DFT results

Compound; Symmetry; Method; Result
K₃Sc₃ZrS₈; R3̄m; r²SCAN shifted to the HSE06 gap; "refractive index at 589 nm (across c) 2.59; refractive index at 589 nm (along c) 2.29"
Chevrel-phase ErMo₆Se₈; -; r2SCAN meta-GGA; "mean Bader charge (Er) 1.94 e; mean Bader charge (Mo) 0.82 e; mean Bader charge (Se) -0.85 e"
Zr₆CO; P3̄1c; r2SCAN meta-GGA; "plasma frequency 2.04 eV; rms Fermi velocity 2.49 ×10⁵ m/s; resistivity times mean free path 30.3 ×10⁻¹⁶ Ω m²; lowest plasma frequency 1.94 eV; highest plasma frequency 2.24 eV; resistivity times mean free path along best axis 25.8 ×10⁻¹⁶ Ω m²"
Pd₅Bi₂; C2/m; r2SCAN meta-GGA; "elastic constant (C11) 165 GPa; elastic constant (C12) 97.5 GPa; elastic constant (C13) 105 GPa; elastic constant (C22) 159 GPa; elastic constant (C23) 109 GPa; elastic constant (C33) 183 GPa"